At the LDA level, MgZnCdHgTe4 (space group I-4, #82) (remark: doubtful: it includes the strain energy of another functional's geometry) shows an energy of mixing ΔE_mix (reference states: MgCd2HgTe4 and MgZn2HgTe4, both in space group I-4) of 1.437 meV/atom.